DFT results

With binary-encounter-Bethe (BEB) theory on Hartree-Fock orbitals with an ωB97M-V threshold, we obtain for gaseous Si(SiH3)Cl3 (name: trichloro(silyl)silane) (remark: not checked against measurements) a 100 eV total electron ionisation (EI) cross-section of 14.9 Å², a 200 eV total electron ionisation (EI) cross-section of 11.4 Å², a 500 eV total electron ionisation (EI) cross-section of 6.45 Å² and a 1000 eV total electron ionisation (EI) cross-section of 3.85 Å².

Calculations on a Nb atom occupying a Zr lattice site (NbZr) in monoclinic ZrO2 (space group P21/c, no. 14) (most favourable atomic arrangement for each defect charge) with DFT (r2SCAN) (remark: the supercell may bias an open shell's anisotropy; not checked against measurements) yield a formation energy shift per percent of tensile biaxial (001) strain, q = -1, at EF = EV of -37 meV/% and a strain derivative of the defect formation energy under uniaxial tension along [100], charge state -1, Fermi level at the VBM of -53 meV/%.

Calculations on the reaction 10/3 TaSi2(s) + TaCp(CO)4(g) → 2 SiO2(s) + 14/3 SiC(s) + 13/3 TaC(s) + 5/2 H2(g) with RPBE//rev-vdW-DF2 (remark: this method missed its lab check, putting depositions too far uphill) yield a reaction energy without zero-point or thermal corrections of -10.78 eV, a free energy change of the reaction at 200 °C, 1 bar of each gas of -11.06 eV, a free energy change of the reaction at 300 °C, 1 bar of each gas of -10.99 eV and a free energy change of the reaction at 400 °C, 1 bar of each gas of -10.93 eV.

With DD-PBE0 on HSE06 geometries, we obtain for a vacancy–Si defect pair (VGa–SiGa) in wurtzite GaN (charge +1, spin 3/2, about C1 symmetry, nucleus: Ga with 4 N at 1.92 to 1.98 Å, 4.75 Å from the atom with the most spin) (remark: a state with opposed spins is lower; the ground state is unsure; the isotropic part lacks core polarization) a gallium-69 contact hyperfine constant of -33.5 MHz and an anisotropic part (A∥ − a_iso)/2 of the ⁶⁹Ga hyperfine interaction of 0.25 MHz.

Calculations on a P4mm PbTiO3(001) slab between two VO2-terminated SrVO3(001) electrodes held at the same potential (film: 17 cation layers, termination: PbO, electrodes: SrVO3 (cubic perovskite) strained to the film, model: abrupt single-domain) with RPBE on r²SCAN+rVV10 geometries (remark: not checked against measurements; carriers spilled into the film in r2SCAN+rVV10, so barriers and fields reflect a pinned band edge, not the interface) yield an out-of-plane electric field Ez inside the film (negative if antiparallel to P) of -3.1 MV/cm.

Calculations on tetragonal Hf2Au (space group I4/mmm, no. 139) (r²SCAN geometry) with LAK + Boltzmann transport with a constant mean free path (remark: the same calculation in r2SCAN missed its lab check) yield an ordinary RH at 295 K (H ∥ a, low-field limit, negative if electron-like) of 8.37 ×10⁻¹⁰ m³/C, a normal Hall coefficient at 295 K in a weak magnetic field parallel to c (negative for n-type conduction) of 2.65 ×10⁻¹⁰ m³/C and a directionally averaged low-field Hall coefficient R0 at T = 295 K of 6.46 ×10⁻¹⁰ m³/C.

With r²SCAN+rVV10, we obtain for a Pd adatom on Cu(111) (remark: this method missed its lab check on metal adatoms) an adatom adsorption energy, E_ads = E(slab+atom) − E(slab) − E(atom) of -3.548 eV.

With DFT (PBEsol), we obtain for monoclinic HfO2 of space group P21/c doped with Sc at a 3.12% cation-site fraction and F at a 1.56% anion-site fraction (fully relaxed, single Hf31ScO63F SQS) (remark: not checked against measurements) a total energy difference with respect to the polar Pca2_1 polymorph of -59.7 meV per formula unit.

With RPBE//rev-vdW-DF2, we obtain for the reaction Ru(EtCp)(dmpd)* → Ru(CH3C(CH)CHC(CH2)CH3)(EtCp)* + H* on Ru(0001) precovered with 0.6 (EtCp) per nm² (1.59 nm² cell, dmpd: 2,4-dimethylpentadienyl) (remark: any barrier to entering the layer is left out) an ETS relative to the gas-phase reactant of 1.98 eV.

With r²SCAN-D4/SMD//B3LYP-D4, we obtain for the aqueous cleavage of the Si-Si bond of Si(SiH3)2(OH)-SiH3 (a cluster model of silicon) by HO2⁻ (keeping its O-O bond) (3 further explicit waters, etchant at 1 mol/L, associative path) (remark: this method missed its lab check) a Gibbs free energy of the reactant complex relative to the separated reactants at 25 °C of -21.2 kJ/mol, a relative Gibbs energy of TS1 (Si-O formation, 25 °C, separated reactants taken as zero) of 17.5 kJ/mol, a G_rel of the 1st intermediate (adduct, T = 25 °C, referenced to separated reactants) of -0.7 kJ/mol, a relative Gibbs energy of TS2 (Si-Si cleavage, 25 °C, separated reactants = 0) of 36.1 kJ/mol, a G(INT2) − G(separated reactants) at 25 °C (bond broken, new group on the center) of 16.4 kJ/mol and a free energy of the third activated complex (H transfer) relative to the sum of the individual reactant free energies at 25 °C of 10.0 kJ/mol.

With DFT (r2SCAN), we obtain for diffusion of interstitial Cu in zinc-blende GaP (path: the lowest for long-range travel, charge +1) (remark: not checked against measurements) an Em(ΔV/V0 = -1.5%, hydrostatic strain) of 0.479 eV, an Em(ΔV/V0 = +1.5%, hydrostatic strain) of 0.488 eV, a lowest migration barrier over all orientations under -2% biaxial strain in the (001) plane of 0.463 eV, a lowest migration barrier over all orientations under +2% biaxial strain in the (001) plane of 0.472 eV, an activation energy for migration in the most favorable orientation, uniaxially stressed along [110] to -1% strain of 0.474 eV and an activation energy for migration in the most favorable orientation, uniaxially stressed along [110] to +1% strain of 0.479 eV.

With DFT (r2SCAN), we obtain for an O atom (bonded to 3 In and 1 Ga; 3.88 Å from the defect) at an O vacancy holding two H (charge 0; as two H on metals; the missing O was bonded to 4 In; nearest metals In at 2.1 Å, In at 2.2 Å, In at 2.3 Å, In at 2.3 Å and In at 3.4 Å) in amorphous In-Ga-Zn oxide (In:Ga:Zn = 10:1:1) (remark: such values missed their lab check; a learned potential made the glass) a C_Q (e²qQ/h) of ¹⁷O of -2.77 MHz and an EFG tensor asymmetry of 0.25.

With LDA on r²SCAN geometries, we obtain for the I2-type BSF on (0001) in hexagonal Re (space group P63/mmc, no. 194) (biaxially stretched by 2% in the plane) (remark: not checked against measurements) a fault energy per unit area of 233 mJ/m².

Calculations on the etch step (*O)2SiF2 + HF(g) → (*O)SiF3 + *OH (HF breaking the Si-O back bond; once the site has reacted with 1 HF) on a-SiO2 with a free-OH surface coverage of 1.4 groups/nm² (attack on the 1.60 Å bond of the Si with pre-reaction bonds to F (1.58, 1.58 Å) and O (1.59, 1.60 Å), in a cell of 1.45 nm²) with transition-state theory on HSE06-D3(BJ)//r²SCAN+rVV10 with a ωB97M-V cluster correction (remark: r2SCAN+rVV10 missed its lab check on barriers; one patch of a glass that a learned potential made; one site of one small amorphous model; the surface is metastable, as it has a lower form) yield a base-10 logarithm of the reaction rate in s⁻¹ per unoccupied site, starting from the gaseous reactant at 1 Torr and 25 °C of -7.1, a base-10 logarithm of the reaction rate in s⁻¹ per unoccupied site, starting from the gaseous reactant at 1 Torr and 250 °C of -3.1, a base-10 logarithm of the reaction rate in s⁻¹ per unoccupied site, starting from the gaseous reactant at 1 Torr and 600 °C of -0.8, a base-10 logarithm of the first-order rate constant in s⁻¹ for reaction of the adsorbed reactant at 25 °C of -3.8, a base-10 logarithm of the first-order rate constant in s⁻¹ for reaction of the adsorbed reactant at 250 °C of 3.0 and a base-10 logarithm of the first-order rate constant in s⁻¹ for reaction of the adsorbed reactant at 600 °C of 6.6.

With r²SCAN+rVV10, we obtain for the N-on-Se substitutional defect in suspended monolayer 2H-WSe2 subjected to 4% equibiaxial tension (remark: such values missed their lab check) a (1+/0) thermodynamic transition level above the valence band edge of -0.07 eV, a (1+/0) thermodynamic transition level below the conduction band edge of 1.18 eV, a (+1/0) transition level referenced to vacuum of -5.47 eV, a (0/1-) thermodynamic transition level above the valence band edge of 0.75 eV, a (0/1-) thermodynamic transition level below the conduction band edge of 0.37 eV and a (0/-1) transition level referenced to vacuum of -4.65 eV.

With r²SCAN+rVV10//rev-vdW-DF2, we obtain for the reaction Rh(cod)(Cp)* → Rh(cod)* + (Cp)* on Rh(211) (cod: 1,5-cyclooctadiene) (remark: this method puts whole depositions too far uphill; the slab's lower magnetic state isn't used) a reaction energy with each species adsorbed separately of -1.64 eV.

Calculations on the aqueous cleavage of the Si-O bond of Si(OSiH3)2(SiH3)-OSiH3 (a cluster model of silicon's native oxide) by water (associative route in pure H₂O, 3 explicit waters in addition to the reactants) with ωB97M-V/SMD//B3LYP-D4 (remark: this method missed its lab check) yield an in vacuo electronic energy contribution to the free energy of activation at 25 °C of 42.1 kJ/mol, a solvation part of ΔG_act (continuum model, T = 25 °C) of -11.3 kJ/mol, a ΔZPE term of the free-energy barrier ΔG‡ at 25 °C of 5.6 kJ/mol, a thermal enthalpy term ΔH‡_therm of the Gibbs energy of activation at 25 °C of -8.3 kJ/mol and an entropic contribution (−TΔS‡) to the Gibbs free energy of activation at 25 °C of 68.6 kJ/mol.

With RPBE ΔSCF on r²SCAN+rVV10 geometries, we obtain for a surface Ti atom (bonded to 5 N, and to C of the adsorbate; level with the adsorbate-free surface's top heavy atom) beside intact adsorbed MeCHO on pristine TiN (100) facet (coverage 0.86 × 10¹⁴ cm⁻²) (remark: its lab check passed, but had no case like this) a Ti 2p3/2 relative binding energy (substrate line set to zero) of 0.16 eV.

With DFT (r2SCAN), we obtain for N segregated to the Ir(111)/Ru(0001) coherent interface (energetically preferred interstitial position, 0.77 nm² per solute atom, surface-cell ratio 1:1, rotation angle 0°, 0.5% and 0.5% strain applied to Ru) (remark: not checked against measurements; an idealized interface, with no sites tried inside the Ru) an energy of the segregated solute minus that of the solute on an interstitial site in bulk Ir of -0.74 eV.

Calculations on a C atom (in CH3; bonded to 3 H, and to Si of the surface) of reacted Pt(MeCp)Me3 (split into C8H13Pt (on Si) and CH3 (on Si)) on bare Si(100), with buckled dimers (p(2×2)) (coverage 0.85 per nm²) with r²SCAN+rVV10 (remark: other products may be lower) yield a bond length d(C-H) of 1.09 Å, a carbon–silicon bond distance to the surface of 1.90 Å and a vertical distance above the highest heavy atom of the adsorbate-free surface of 1.4 Å.

Calculations on an O atom (bonded to 2 Ga and 1 Zn at 1.80 to 2.01 Å) in a-InGaZnO4 at a low density of 4.75 g/cm³ (pristine, quenched model 4) with HSE06 on r²SCAN geometries (remark: such values missed their lab check; a learned potential made the glass) yield a C_Q (e²qQ/h) of ¹⁷O of 4.07 MHz.

Calculations on the gas-phase dissociation Ge(O)Me2 → Ge(O)Me + CH3 with CCSD(T)//ωB97X-D3(BJ) (remark: not checked against measurements) yield a 0 K bond dissociation energy of 2.91 eV.

With DFT (r2SCAN), we obtain for interstitial Al (Al_i) in trigonal Pt2Al3 (space group P-3m1, no. 164) (remark: not checked against measurements) a ΔVm for basal-plane hops of 3.6 Å³, a Vineyard prefactor of the jump rate, basal-plane hop of 1.4 THz and a magnitude of the imaginary frequency at the saddle point for basal-plane migration of 3.4 THz.

With r²SCAN+rVV10, we obtain for vacancy-compensated Sc-doped Pca2₁ ZrO2, Sc on 6.25% of cation sites and vacancies on 1.56% of O sites (film orientation (111), biaxial strain -1%, one Zr30Sc2O63 SQS, switching path: uniform, polar ↔ spacer layer swap) an average anion displacement relative to the cations of 0.563 Å and an effective charge per anion over the polarization reversal path of -1.97 e.